Calculations on GePd₂Si (P2₁/m, no. 11) with PBE yield a mean Pd-site bond distance (CN = 10) of 2.731 angstrom.